* the reaction O3* → O2* + O* on Ir(211) precovered with 1.6 hfac per nm², 1.82 nm² cell, hfac: hexafluoroacetylacetonate: harmonic transition-state theory on rev-vdW-DF2 (remark: this method missed its lab check on clean surfaces' barriers; a stray imaginary mode, so a lower structure may lie near; no saddle was found on the path; may be too fast, as any rise to the separated fragments isn't counted) log10 of the backward rate constant in site⁻¹ s⁻¹ at 300 °C and unit coverages -11.4
* reaction Rh(hfac)(a) + H(a) → Rh(a) + Hhfac(a) on Rh(100), Hhfac: hexafluoroacetylacetone (enol), hfac: hexafluoroacetylacetonate: harmonic transition-state theory on r²SCAN+rVV10//rev-vdW-DF2 (remark: the same calculation in rev-vdW-DF2 missed its lab check on barriers) log10 of the backward rate constant in site⁻¹ s⁻¹ at 300 °C and unit coverages 4.3
* reaction Si3H8* → SiH3SiH2* + SiH3* on Ru/Si-terminated CsCl-type RuSi(110) precovered with 3.1 PF3 per nm², cell cross-section 0.97 nm^2: harmonic transition-state theory on optB88-vdW//rev-vdW-DF2 (remark: the same calculation in rev-vdW-DF2 missed its lab check on clean surfaces' barriers; an adsorbate has partly split; the saddle has no imaginary mode on a rigid slab; the barrier may be too low, as DFT didn't follow the whole path) log10 of the backward rate constant in site⁻¹ s⁻¹ at 300 °C and unit coverages -4.6
* SiH2Cl2(ads) → SiH2Cl(ads) + Cl(ads) on Si-terminated NbSi2(10-12) at an Cl precoverage of 9.1 nm⁻², cell cross-section 1.53 nm^2: harmonic transition-state theory on optB88-vdW//rev-vdW-DF2 (remark: the same calculation in rev-vdW-DF2 missed its lab check on clean surfaces' barriers; the surface itself rearranges; the layer rearranges into a higher form than its reference, and a lower one may exist; an adsorbed state may be short-lived; the layer has a lower arrangement that the search missed; counts from the reactant's rearranged layer; the top may be too high, as its layer is in a higher form than the reactant's; the search may have missed a lower arrangement of the layer; may include a further rebuilding of the surface; only an estimate, as no saddle converged) log10 of the backward rate constant in site⁻¹ s⁻¹ at 300 °C and unit coverages -4.3
* SiH4* → SiH3* + H* on Mo(321) precovered with 5.4 Si/nm², cell cross-section 1.11 nm^2: harmonic transition-state theory on r²SCAN+rVV10//rev-vdW-DF2 (remark: the same calculation in rev-vdW-DF2 missed its lab check on clean surfaces' barriers; an adsorbed state may be short-lived) log10 of the backward rate constant in site⁻¹ s⁻¹ at 300 °C and unit coverages 3.8
* the reaction SiH3SiH2* → SiH3* + SiH2* on Si-terminated Mo3Si(110) precovered with 14.8 Si per nm², 1.35 nm² cell: harmonic transition-state theory on optB88-vdW//rev-vdW-DF2 (remark: the same calculation in rev-vdW-DF2 missed its lab check on clean surfaces' barriers; the surface itself rearranges; an adsorbed state may be short-lived; the layer has a lower arrangement that the search missed) log10 of the backward rate constant in site⁻¹ s⁻¹ at 300 °C and unit coverages -3.5
* SiH3CH3* → CH3* + SiH3* on silicon-terminated tetragonal MoSi2(112) with 1.8 preadsorbed C6H6/nm², cell cross-section 1.65 nm^2: harmonic transition-state theory on r²SCAN+rVV10//rev-vdW-DF2 (remark: the same calculation in rev-vdW-DF2 missed its lab check on clean surfaces' barriers; an adsorbed state may be short-lived) log10 of the backward rate constant in site⁻¹ s⁻¹ at 300 °C and unit coverages -7.3
* reaction Co(iPr-amd)2* → Co(CH3CH(CH3)NC(CH2)NCH(CH3)CH3)(iPr-amd)* + H* on Co/Si-terminated CoSi2(110), iPr-amd: N,N'-diisopropylacetamidinate: harmonic transition-state theory on RPBE//rev-vdW-DF2 (remark: may be bound too weakly, as this method favours another spin; the barrier may be far too high, as the path may not begin at the reactant's lowest pose) log10 of the backward rate constant in site⁻¹ s⁻¹ at 300 °C and unit coverages 3.2, reactive sticking coefficient at 300 °C (log10) -25.6
* step HCHO* → HCO* + H* on DMPD-precovered Ru(0001) (1.3 DMPD/nm²), 1.59 nm² cell, dmpd: 2,4-dimethylpentadienyl: harmonic transition-state theory on optB88-vdW//rev-vdW-DF2 (remark: the same calculation in rev-vdW-DF2 missed its lab check on clean surfaces' barriers; an adsorbed state may be short-lived) log10 of the backward rate constant in site⁻¹ s⁻¹ at 300 °C and unit coverages 6.7
* the reaction NiCl2* → NiCl* + Cl* on Ni/Si-terminated NiSi(111) precovered with 2.6 Si per nm², 1.16 nm² cell: harmonic transition-state theory on optB88-vdW//rev-vdW-DF2 (remark: the same calculation in rev-vdW-DF2 missed its lab check on clean surfaces' barriers) log10 of the backward rate constant in site⁻¹ s⁻¹ at 300 °C and unit coverages 5.4, reactive sticking coefficient at 300 °C (log10) 0.0
* reaction Cu(hfac)(cod)* → Cu(cyclo[CCH2CH2CHCHCH2CH2CH])(hfac)* + H* on Al-terminated θ-CuAl2(001), cod: 1,5-cyclooctadiene, hfac: hexafluoroacetylacetonate: harmonic transition-state theory on rev-vdW-DF2 (remark: this method missed its lab check on barriers; the surface itself rearranges; a lower path, on which other bonds change too, may exist; it probably has a faster way to split) log10 of the backward rate constant in site⁻¹ s⁻¹ at 300 °C and unit coverages -2.1
* Si3H8* → SiH3SiH2SiH2* + H* on the Si-terminated NiSi2(111) surface with 5.2 CH2CHCH2/nm² preadsorbed, cell cross-section 1.15 nm^2: harmonic transition-state theory on RPBE//rev-vdW-DF2 (remark: the surface itself rearranges; the layer has a lower arrangement that the search missed; the search may have missed a lower arrangement of the layer; the barrier may be too low, as DFT didn't follow the whole path) log10 of the backward rate constant in site⁻¹ s⁻¹ at 300 °C and unit coverages -8.1
* elementary step MoN(PF3)2* → MoN(PF3)* + PF3* on the Mo/N termination of β-Mo2N(001): harmonic transition-state theory on rev-vdW-DF2 (remark: this method missed its lab check on barriers; a ligand is bound by another atom than usual; the barrier may be too low, as DFT didn't follow the whole path; an earlier saddle may be higher) log10 of the backward rate constant in site⁻¹ s⁻¹ at 300 °C and unit coverages 4.6
* the reaction cyclo[C(CH2CH3)CH2CH2CH2CH]* → cyclo[C(CH2CH3)CH2CH2CHCH]* + H* on Al/Ru-terminated RuAl(110): harmonic transition-state theory on RPBE//rev-vdW-DF2 log10 of the backward rate constant in site⁻¹ s⁻¹ at 300 °C and unit coverages 6.5, reactive sticking coefficient at 300 °C (log10) -9.4
* reaction AlH2(EtCp)* → AlH(EtCp)* + H* on Al-terminated Ni2Al3(10-11): harmonic transition-state theory on rev-vdW-DF2 (remark: this method missed its lab check on barriers) log10 of the backward rate constant in site⁻¹ s⁻¹ at 300 °C and unit coverages 10.1, reactive sticking coefficient at 300 °C (log10) 0.0
* AlH(CH3)2* dissociation to Al(CH3)2* and H* on the Al/Co-terminated CoAl(110) surface at a preadsorbed Al coverage of 14.3 nm⁻², cell cross-section 0.91 nm^2: harmonic transition-state theory on rev-vdW-DF2 (remark: this method missed its lab check on clean surfaces' barriers; an adsorbed state may be short-lived) log10 of the backward rate constant in site⁻¹ s⁻¹ at 300 °C and unit coverages 12.2